{"compound": "individual Mn atom on a free-standing 1H-WS2 membrane with a hole of one W atom and the six S atoms bonded to it", "system": "where it lands", "method": "r2SCAN+rVV10", "net Bader charge of Mn [e]": 0.60, "local magnetic moment on the Mn atom from Hirshfeld partitioning [Bohr magnetons]": 4.36, "net spin moment [Bohr magnetons]": 1, "minimum Mn–W distance [Å]": 3.00}
{"compound": "cubic TiC", "space_group": "Fm-3m, cubic", "system": "Mn_i migration", "method": "DFT-r2SCAN", "Bader charge on Mn at the saddle point [e]": 0.62, "Mn magnetic moment at the saddle point [Bohr magnetons]": 0.0, "relaxation volume at the saddle point [Å^3]": 17.6, "d_min(Mn-C) at the TS [Å]": 1.78, "d_min(Mn-Ti) at the TS [Å]": 1.90}
{"compound": "WN", "space_group": "Pm-3m", "system": "interstitial Mn", "method": "DFT-r2SCAN", "Mn Bader charge [e]": 1.42, "atomic magnetic moment of manganese [Bohr magnetons]": 1.96, "relaxation volume [Å^3]": 6.8, "minimum Mn-N distance [Å]": 2.00}
{"compound": "Mn adatom on a free-standing 1H-MoTe2 monolayer containing a single top-layer Te vacancy", "system": "where it lands from below", "method": "r2SCAN+rVV10", "net Bader charge of Mn [e]": 0.49, "local magnetic moment on the Mn atom from Hirshfeld partitioning [Bohr magnetons]": 4.11, "net spin moment [Bohr magnetons]": 3, "minimum Mn–Mo distance [Å]": 2.66}
{"compound": "cubic CoSi2", "space_group": "Fm-3m, cubic", "system": "Mn-on-Co substitution", "method": "DFT-r2SCAN", "Mn Bader charge [e]": -0.26, "atomic magnetic moment of manganese [Bohr magnetons]": 1.86, "relaxation volume [Å^3]": 4.7, "minimum Mn-Si distance [Å]": 2.37}
{"compound": "1T-PtSe2 monolayer, free-standing, with adjacent upper-face and lower-face Se vacancies at minimum separation and one Mn atom", "system": "where it lands", "method": "r2SCAN+rVV10", "net Bader charge of Mn [e]": 0.93, "local magnetic moment on the Mn atom from Hirshfeld partitioning [Bohr magnetons]": 4.10, "net spin moment [Bohr magnetons]": 3, "minimum Mn–Pt distance [Å]": 2.46}
{"compound": "cubic Cu", "space_group": "Fm-3m, cubic", "system": "Mn_Cu at the ISF on the (111) plane", "method": "DFT-r2SCAN", "Bader charge on Mn at the site closest to the fault plane [e]": 0.70, "nearest-neighbor distance of Mn on the site nearest the fault plane [Å]": 2.556, "Q_Bader(Mn), far from the fault [e]": 0.70, "nearest-neighbor distance of Mn far from the fault [Å]": 2.554, "V_rel (far from the fault) [Å^3]": 3.5}
{"compound": "one Mn atom adsorbed on 6% biaxially tensile-strained free-standing pristine graphene", "system": "where it lands", "method": "r2SCAN+rVV10", "net Bader charge of Mn [e]": 0.68, "minimum Mn–C distance [Å]": 2.52}